| Crystal | Case | Method | Initial-state Bader charge of O (no core hole) [e] | Full span of initial-state O 1s XPS shifts within the set of like atoms (highest − lowest) [eV] |
|---|---|---|---|---|
| hydroxylated monoclinic HfO₂(1̄11) surface (2.3 terminal OH/nm², 2.3 bridging OH/nm²) | O atom (bonded to C, and to Hf of the surface; one of 3 alike) of intact adsorbed dicobalt hexacarbonyl tert-butylacetylene, adsorbed at an areal density of 0.76/nm² | r2SCAN on r2SCAN+rVV10 geometries | -1.20 | 0.19 |